DFT results

Compound, Symmetry, System, Theory, Result
hexagonal WSeTe, "P6_3mc, No. 186", -, rev-vdW-DF2, volume 22.9 Å³ per atom
ZrNb5N6, Cmmm, at 3 GPa, optB88-vdW, density of states within about 0.4 eV of the Fermi level 0.445 states/eV per atom
trigonal SnPb5C4Ge2, "P3m1, No. 156", at a pressure of 2 GPa, DFT-PBEsol, lattice constant a 3.610 Å; lattice constant c 22.06 Å; density 8.990 g/cm³; mean distance to the nearest neighbour 2.387 Å; shortest distance from Ge to its first shell of neighbours 2.766 Å; longest distance from Ge to its first shell of neighbours 3.007 Å
trigonal Na5LiF6, "P-3m1, No. 164", -, SevenNet-0 (machine-learned potential), volume 12.2 Å³ per atom